{"formula": "HgNbSeS2", "case": "2D sheet", "xc": "LAK", "IP [eV]": 6.28}
{"formula": "BaSn3O4", "case": "sheet", "xc": "rVV10", "remark": "doubtful", "IP [eV]": 5.30}
{"formula": "WMoTe4", "case": "2D sheet, biaxial strain ε∥ = +0.8%", "xc": "PW91", "remark": "doubtful: the k-points may have missed a band edge, or a crossing of bands", "IP [eV]": 4.90}
{"formula": "GeBiSbTe4", "case": "2D sheet", "xc": "HSE", "remark": "doubtful", "IP [eV]": 5.48}
{"formula": "Bi2Te3", "case": "sheet", "xc": "r²SCAN", "IP [eV]": 5.65}
{"formula": "As2Se3", "case": "2D sheet, biaxial strain ε∥ = +2.4%", "xc": "DFT-LDA", "IP [eV]": 5.15}
{"formula": "KI", "case": "2D sheet, with the lattice vectors of TlI", "xc": "HSE06@PBE", "IP [eV]": 6.45}
{"formula": "Sn2CO2", "case": "2D sheet, biaxial strain ε∥ = +6%", "xc": "GGA-PBE", "IP [eV]": 6.83}
{"formula": "CdCl2", "case": "sheet", "xc": "vdW-DF2", "IP [eV]": 8.46}
{"formula": "HfTiAs2Br2", "case": "2D sheet, biaxial strain ε∥ = +2%", "xc": "HSE", "remark": "doubtful", "IP [eV]": 5.79}
{"formula": "InGaS2", "case": "sheet, -1.5% biaxial strain in its plane", "xc": "PBEsol+SOC", "remark": "doubtful", "IP [eV]": 6.58}
{"formula": "CuNiO4", "case": "2D sheet, biaxial strain ε∥ = +2%", "xc": "r²SCAN", "IP [eV]": 8.01}
{"formula": "BiSbSTe2", "case": "2D sheet, biaxial strain ε∥ = +4.5%", "xc": "HSE06@PBE", "remark": "doubtful", "IP [eV]": 5.68}
{"formula": "MoW3Se6Te2", "case": "sheet, -1% uniaxial strain in its plane, at right angles to a shortest lattice vector", "xc": "GGA-PBEsol", "remark": "doubtful", "IP [eV]": 4.81}
{"formula": "Mo2SeTe3", "case": "2D sheet, uniaxially strained in-plane by +1%, normal to a shortest lattice vector, remaining dimensions unchanged", "xc": "GGA-PBEsol", "remark": "doubtful", "IP [eV]": 4.90}
{"formula": "InS", "case": "sheet, +3.2% uniaxial strain in its plane, at right angles to a shortest lattice vector, other dimensions held", "xc": "r²SCAN", "IP [eV]": 6.50}
{"formula": "HgZnBr4", "case": "sheet", "xc": "GGA-PBE", "IP [eV]": 6.88}
{"formula": "TiBr2", "case": "2D sheet, with the lattice vectors of ZrBr2", "xc": "r²SCAN", "IP [eV]": 4.62}
{"formula": "SnMgO2", "case": "sheet, +2% biaxial strain in its plane", "xc": "GGA-PBE", "IP [eV]": 5.01}
{"formula": "SnGeSe4", "case": "sheet", "xc": "GGA-PBE", "IP [eV]": 5.82}
{"formula": "ZnCl2", "case": "2D sheet", "xc": "GGA-PBE", "IP [eV]": 7.96}
{"formula": "WMo2S4TeSe", "case": "2D sheet", "xc": "LAK", "remark": "doubtful", "IP [eV]": 5.32}
{"formula": "MoSe2", "case": "2D sheet", "xc": "HSE06@PBE", "remark": "doubtful: the step to a band edge, which was taken from another method's bands, may not hold here", "IP [eV]": 5.46}
{"formula": "Ge2S3Se", "case": "2D sheet", "xc": "GGA-PBEsol", "remark": "doubtful", "IP [eV]": 5.79}